crystal & symmetry & case & method & remark & result \\
\hline
HfTiO4 & Pm & on the lattice of HfZrO4 & GW (G0W0@PBE) & - & theoretical minimum direct band gap 3.881 eV \\
spinel cadmium gallium oxide & - & external pressure of 4 GPa & PBEsol & - & atomic volume 11.3 Å3/atom \\
cadmium nitride (Cd$_3$N$_2$) & P$\bar{3}$m1, no. 164 & - & LDA & - & atomic volume 14.3 Å3/atom \\
Fe$_2$Pd$_8$Ru & C2/m, no. 12 & - & MACE-MPA-0 (machine-learned potential) & - & atomic volume 14.8 Å3/atom \\
Rh$_6$CuNiAl$_4$ & I4/mmm, no. 139 & under biaxial strain of -2.4% in the (001) plane & PET-OMat-S (machine-learned potential) & - & atomic volume 13.1 Å3/atom \\
SrLaCu$_2$In$_{12}$ & I4/mmm, no. 139 & - & PET-OMAD-S (machine-learned potential) & - & atomic volume 24.9 Å3/atom \\
Zn$_3$PbTe$_4$ & Pm$\bar{3}$m, no. 221 & - & vdW-DF2 & - & E$_f$ -0.20 eV/atom \\
AgBi & P63/mmc & - & PET-MAD-S 1.6 (machine-learned potential) & - & E$_f$ 0.14 eV/atom \\
AlGaS$_2$Te & Pmm2, no. 25 & - & r2SCAN+rVV10 & - & harmonic mean of the directional hole effective masses 1.942 m_0 \\
Fe$_6$In$_2$SnPb$_3$ & Imm2, no. 44 & external pressure of 6 GPa & PBEsol+DMFT & not the ground state & maximum PM-phase persistent d-shell moment 1.735 μB; largest instantaneous d-shell moment m$_{inst}$ 2.278 μB; quasi-particle mass in units of the bare band mass 4.591 \\
TiTaGe & I4/mmm, no. 139 & - & PBEsol+DMFT & - & maximum PM-phase persistent d-shell moment 0.117 μB; largest instantaneous d-shell moment m$_{inst}$ 1.627 μB; quasi-particle mass in units of the bare band mass 1.111 \\
AlB2 & P6/mmm & +2% uniaxial strain along [1-100] & HSE06 & - & mean density of states in a window of roughly ±0.2 eV centred on E$_F$ 0.106 states/eV per atom; energy difference ΔE with respect to the unstrained lattice 6.155 meV atom⁻¹; uniaxial stress (+ tensile, − compressive) 11.72 GPa \\